Calculated properties

Formula  Space group  Case  Functional  Remark  Result  experimental value
benzene adsorbed on Mo(110), with half a layer of O in threefold hollows (2×1)  -  coverage 0.89 per nm², intact  vdW-DF2  not checked against measurements  ΔE_ads (negative means binding) -0.55 eV  -
Y in place of Hf paired with a vacancy of O at the 180° domain wall on (100) in polar orthorhombic (Pca21) HfO2  -  with the tetragonal pattern kept and the polar layers in register, charge +1, defect at (0, 0, 0) and (0.25, -0.25, -0.25) of the non-polar parent's cell, 3-fold O site, one defect per 51 Å² of wall  LDA on r2SCAN+rVV10 geometries  not checked against measurements; uncorrected for its images' field, which can attract the wall  absolute energy difference between the two domains 0.239 eV  -
gas-phase protolysis Pt(CH3)3Cp + HCOOH → Pt(HCOO)(CH3)2Cp + CH4  -  -  transition-state theory with Eckart tunneling on PW6B95-D3(BJ)//ωB97X-D3(BJ)  the same calculation in ωB97M-V missed its lab check on rates  log₁₀ of the rate coefficient in cm³ molecule⁻¹ s⁻¹ at 100 °C in the high-pressure limit -33.7; log₁₀ of the rate coefficient in cm³ molecule⁻¹ s⁻¹ at 200 °C in the high-pressure limit -30.0; log₁₀ of the rate coefficient in cm³ molecule⁻¹ s⁻¹ at 300 °C in the high-pressure limit -27.5; log₁₀ of the rate coefficient in cm³ molecule⁻¹ s⁻¹ at 400 °C in the high-pressure limit -25.7  -
rutile titanium(IV) oxide  -  aluminum substitutional on titanium (Al_{Ti})  r2SCAN with HSE06 band edges  a further charge may be stable; this method missed its lab check  only stable charge state q -1 e  -
Cu_Ta substitutional defect in amorphous TaC  -  arithmetic mean over sites  RPBE on r2SCAN geometries  not checked against measurements; a learned potential made the glass  site-substitution energy against elemental bulk Cu and Ta 2.56 eV  -
amorphous In-Ga-Zn oxide (In:Ga:Zn = 1:1:2)  -  O atom (bonded to 2 Ga and 1 Zn; 1.94 Å from the defect) at interstitial H (charge -1; as a hydroxyl; nearest metals Zn at 2.4 Å, Ga at 2.6 Å, Ga at 2.7 Å, Zn at 3.0 Å and Ga at 3.0 Å)  HSE06 on r2SCAN geometries  such values missed their lab check; a learned potential made the glass; metals trap two of the electrons, and in HSE06 such forms are almost never as stable as charge +1  nuclear quadrupole coupling constant C_Q of ¹⁷O -3.76 MHz  -
bare W(110)  -  adsorbed product of the step MoF6 → MoF5* + F*, coverage 0.88 per nm²  r2SCAN on r2SCAN+rVV10 geometries  the product may have lower forms  Φ_(surface+adsorbate) 5.88 eV  -
gaseous Sb(OH)3  -  name: trihydroxoantimony  B2GP-PLYP-D3(BJ)//ωB97X-D3(BJ)  not checked against measurements  first vertical ionization energy 10.49 eV; ionization energy (adiabatic) 9.76 eV; EA (adiabatic) 0.15 eV; VDE (anion) 1.83 eV  -
RuAl (CsCl prototype), Σ5 (210)[001] symmetric tilt GB, Cl on Al site  -  Al-site substitution at the site of greatest compression, GB area per solute 1.19 nm²  DFT (r2SCAN)  not checked against measurements  E_seg relative to a substitutional site in bulk RuAl (negative if bound) -0.70 eV  -
amorphous Al2O3 on amorphous SiO2  -  Al atom (bonded to 4 O at 1.74 to 1.82 Å; 2.5 Å from the defect's centre; 0.1 Å into the amorphous Al2O3 from the interface) at interstitial H (charge +1; 1.9 Å into the amorphous SiO2 from the interface) in a stack  HSE06 ΔSCF  atoms' shifts narrowly missed their lab check; one small model of the interface; the frozen core made Al's shifts 12% off in test molecules  Al 2p BE shift vs. the same atom without the defect 1.55 eV  -
corundum (aluminum(III) oxide)  -  iron substitutional on aluminum (Fe_{Al}), defect conc. 1E20/cm3, q = +2, 3 unpaired e⁻, excl. free-carrier scattering  r2SCAN + T-matrix and Boltzmann transport  this method missed its lab check on dopants that give free carriers; the defect's scattering is probably a little low; leaves out scattering by the defect's spin or reorientation  average phonon-defect scattering rate at 2 THz due to force-constant changes only 0.29 ns⁻¹; average phonon-defect scattering rate at 3 THz due to force-constant changes only 1.5 ns⁻¹; average phonon-defect scattering rate at 4 THz due to force-constant changes only 5.2 ns⁻¹; average phonon-defect scattering rate at 6 THz due to force-constant changes only 45 ns⁻¹; average phonon-defect scattering rate at 8 THz due to force-constant changes only 88 ns⁻¹; average phonon-defect scattering rate at 12 THz due to force-constant changes only 120 ns⁻¹  -
elemental iron  Im-3m  -  r2SCAN+rVV10  -  cohesive energy E_c 4.88 eV atom⁻¹  cohesive energy 4.28 eV per atom (0 K)
boron nitride  F-43m  yttrium substitutional on boron (Y_{B}), each chemical potential set to the energy per atom of the pure element  rev-vdW-DF2 with HSE06 band edges  not converged with the cell's size; not checked against measurements  formation energy with the Fermi level at midgap 9.70 eV; equilibrium charge state for a mid-gap Fermi level 0.00 e  -
monoclinic (P21/c) Hf0.5Zr0.5O2 with Ni on 9.38% of the cation sites and compensating vacancies on 4.69% of the O sites  -  stress-free, one quasi-random Zr15Hf14Ni3O61 cell  r2SCAN+rVV10  not checked against measurements  mean electronic dielectric constant 4.67  -
InGaZnO4 in a low-density amorphous state at 4.75 g/cm³  -  In atom (bonded to 6 O at 2.14 to 2.29 Å), quenched structure 8, no defects  HSE06 on r2SCAN geometries  such values missed their lab check, which had only other elements; a learned potential made the glass; the sign means little, as η is near 1  indium-115 quadrupolar coupling C_Q -144 MHz  -
zinc-blende Ge0.5Si0.5  F-43m  tungsten substitutional on germanium (W_{Ge}), ordered configuration, charge state 0, spin S = 2/2, n_def = 1 × 10²⁰ cm⁻³  PBEsol (partly with r2SCAN force constants) + T-matrix and Boltzmann transport  the same calculation in r2SCAN missed its lab check; leaves out scattering by the defect's spin or reorientation; from a small supercell, whose images affect the defect strongly; the real, disordered material conducts heat much less well  average inverse relaxation time for phonon-defect scattering at 0.5 THz (mass term only) 0.030 ns⁻¹; average inverse relaxation time for phonon-defect scattering at 1 THz (mass term only) 0.67 ns⁻¹; average inverse relaxation time for phonon-defect scattering at 1.5 THz (mass term only) 7.6 ns⁻¹; average inverse relaxation time for phonon-defect scattering at 2 THz (mass term only) 110 ns⁻¹; average inverse relaxation time for phonon-defect scattering at 3 THz (mass term only) 32 ns⁻¹; average inverse relaxation time for phonon-defect scattering at 4 THz (mass term only) 31 ns⁻¹  -